| Crystal | Space group | Method | Result |
|---|---|---|---|
| Ba2Sr9Ca intermetallic | P4/mmm, #123 | DFT (r2SCAN) | worst-axis ρ0λ 61.4 ×10⁻¹⁶ Ω m²; current spin polarisation P 21 % |
| Ca3Pd3Al intermetallic | Cmcm, #63 | DFT (r2SCAN) | worst-axis ρ0λ 30.6 ×10⁻¹⁶ Ω m² |
| barium palladium silicide BaPd4Si4 | I4/m, #87 | DFT (r2SCAN) | worst-axis ρ0λ 87.3 ×10⁻¹⁶ Ω m² |
| Ti5NbSn2 intermetallic | P-4m2, #115 | DFT (r2SCAN) | worst-axis ρ0λ 17.7 ×10⁻¹⁶ Ω m²; current spin polarisation P 45 % |
| Co3Ga intermetallic | Pmmn, #59 | DFT (r2SCAN) | worst-axis ρ0λ 12.8 ×10⁻¹⁶ Ω m²; current spin polarisation P 76 % |
| Sc6Ge2PTe3 | C2/m | DFT (r2SCAN) | worst-axis ρ0λ 41.9 ×10⁻¹⁶ Ω m² |
| barium palladium gold germanide Ba2Pd6AuGe | C2/m, #12 | DFT (r2SCAN) | worst-axis ρ0λ 35.9 ×10⁻¹⁶ Ω m² |
| Ba5InBr5 | C2/m | r2SCAN+rVV10 | worst-axis ρ0λ 181 ×10⁻¹⁶ Ω m² |
| MgFe4Al8 intermetallic | I4/mmm, #139 | DFT (r2SCAN) | worst-axis ρ0λ 22.9 ×10⁻¹⁶ Ω m²; current spin polarisation P 13 % |
| Ba2CaPt9 intermetallic | R-3m, #166 | DFT (r2SCAN) | worst-axis ρ0λ 28.8 ×10⁻¹⁶ Ω m² |
| barium tin germanide Ba3Sn2Ge2 | Immm, #71 | DFT (r2SCAN) | worst-axis ρ0λ 83.4 ×10⁻¹⁶ Ω m² |
| Mg5Au4Bi intermetallic | P4/mmm, #123 | DFT (r2SCAN) | worst-axis ρ0λ 13.2 ×10⁻¹⁶ Ω m² |